According to HSE06 hybrid DFT, the magnesium-nitrogen pair (MgHf–NO) in monoclinic HfO2 (P2_1/c) (charge +2, spin 1/2, on the O site with 3 Hf at a mean 2.08 Å, about C1 symmetry, nucleus: O with 1 N at 1.31 Å and 2 Hf at 2.15 to 2.44 Å, 1.31 Å from the atom with the most spin) has a N_p↑ − N_p↓ in the atom's PAW sphere of 0.158 electrons.
According to HSE06 hybrid DFT, the carbon-copper pair (C_Si–Cu_i) in α-quartz SiO2 (charge 0, spin 1/2, about C2 symmetry, nucleus: O with 1 Si at 1.58 Å and 1 Cu at 1.78 Å, 1.78 Å from the atom with the most spin, mean of 2 alike) has a N_p↑ − N_p↓ in the atom's PAW sphere of 0.058 electrons.
According to HSE06 hybrid DFT, In on Zn's site next to a vacancy of Zn in wurtzite ZnO (P63mc) (charge 0, spin 1/2, about C1 symmetry, nucleus: O with 4 Zn at 1.96 to 1.98 Å, 3.0 Å from the atom with the most spin) has a N_p↑ − N_p↓ in the atom's PAW sphere of 0.029 electrons.
According to HSE06 hybrid DFT, yttrium on the silicon site (YSi) in beta-Si3N4 (P6_3/m) (charge +1, spin 1, about Cs symmetry, nucleus: N with 3 Si at 1.73 to 1.75 Å, 2.59 Å from the atom with the most spin) has a N_p↑ − N_p↓ in the atom's PAW sphere of 0.081 electrons.
According to HSE06 hybrid DFT, the oxygen-oxygen pair (O_i–O_i) in baddeleyite (ZrO2) (charge +1, spin 1/2, about C1 symmetry, nucleus: O with 3 Zr at 2.06 to 2.14 Å and 1 O at 2.28 Å, 2.28 Å from the atom with the most spin) has a N_p↑ − N_p↓ in the atom's PAW sphere of 0.093 electrons.
At the HSE06 hybrid DFT level, the boron vacancy (VB) in hexagonal BN (at the measured lattice, charge -2, spin 1/2, about Cs symmetry, nucleus: N with 3 B at 1.44 to 1.49 Å, 2.47 Å from the atom with the most spin, mean of 2 alike) shows a N_p↑ − N_p↓ in the atom's PAW sphere of 0.015 electrons.
According to HSE06 hybrid DFT, platinum on the gallium site (PtGa) in InGaZnO4 (P2/m) (Ga and Zn ordered in rows, charge +2, spin 1/2, about C1 symmetry, nucleus: O with 1 Pt at 1.91 Å, 1 Ga at 1.93 Å and 1 Zn at 2.11 Å, 1.91 Å from the atom with the most spin) has a N_p↑ − N_p↓ in the atom's PAW sphere of 0.103 electrons.
At the HSE06 hybrid DFT level, a carbon interstitial defect (C_i) in corundum (Al2O3) (charge +1, spin 1/2, about C1 symmetry, nucleus: O with 1 C at 1.45 Å and 3 Al at 1.94 to 2.08 Å, 1.45 Å from the atom with the most spin) (remark: this charge is never the stable one) shows a N_p↑ − N_p↓ in the atom's PAW sphere of 0.023 electrons.
At the HSE06 hybrid DFT level, the phosphorus-hydrogen pair (P_Si–H_i) in sinoite (Si2N2O) (charge -1, spin 1/2, about C1 symmetry, nucleus: N with 2 Si at 1.64 to 1.65 Å, 2.76 Å from the atom with the most spin) (remark: this charge is never the stable one) shows a N_p↑ − N_p↓ in the atom's PAW sphere of 0.037 electrons.
At the HSE06 hybrid DFT level, the oxygen vacancy (VO) in hexagonal GeO2 (charge +1, spin 1/2, about C1 symmetry, nucleus: O with 2 Ge at 1.74 to 1.77 Å, 1.77 Å from the atom with the most spin, the higher in isotropic coupling's size of 2 such) (remark: this charge is never the stable one) shows a N_p↑ − N_p↓ in the atom's PAW sphere of 0.057 electrons.